4H-SiC, Cr incorporated on the Si sublattice ($\mathrm{Cr_{Si}}$), 4H polytype, charge 0, spin 1, on the quasi-cubic site of Si, about C3v symmetry, nucleus: C with 4 Si at 1.88 to 1.89 Å, 3.64 Å from the atom with the most spin, mean of 6 alike
functional: PBEsol on HSE06 geometries
isotropic ¹³C hyperfine coupling a: 0.32 MHz
axial ¹³C hyperfine coupling b (A∥ = a + 2b): 0.45 MHz
net spin on the atom (in its Voronoi cell): 0.001 electrons

diamond (C), C–H defect pair ($\mathrm{C_{i}}$–$\mathrm{H_{i}}$), charge 0, spin 1/2, about Cs symmetry, nucleus: C with 4 C at 1.42 to 1.61 Å, 1.42 Å from the atom with the most spin
functional: r²SCAN on HSE06 geometries
remark: in a test radical the isotropic part was over 25% off the all-electron value
isotropic ¹³C hyperfine coupling a: -27.7 MHz
axial ¹³C hyperfine coupling b (A∥ = a + 2b): -1.45 MHz

beta-Si$_3$N$_4$, C–P defect pair ($\mathrm{C_{N}}$–$\mathrm{P_{Si}}$), charge +1, spin 1/2, on the N site with 3 Si at a mean 1.73 Å, about Cs symmetry, nucleus: C with 1 P at 1.74 Å and 2 Si at 1.84 to 1.85 Å, part of the defect and with the most spin
functional: DD-PBE0 on HSE06 geometries
isotropic ¹³C hyperfine coupling a: 66.4 MHz
axial ¹³C hyperfine coupling b (A∥ = a + 2b): 65.6 MHz
net spin on the atom (in its Voronoi cell): 0.708 electrons

monoclinic ZrO2 (P21/c), C on O's site, charge +3, spin 1/2, on the O site with 3 Zr at a mean 2.09 Å, about C1 symmetry, nucleus: C with 2 O at 1.38 to 1.39 Å and 3 Zr at 2.33 to 2.64 Å, part of the defect and with the most spin
functional: HSE06
isotropic ¹³C hyperfine coupling a: 88.8 MHz
axial ¹³C hyperfine coupling b (A∥ = a + 2b): 56.0 MHz
net spin on the atom (in its Voronoi cell): 0.516 electrons
net s spin on the atom (in its PAW sphere): 0.022 electrons
net p spin on the atom (in its PAW sphere): 0.278 electrons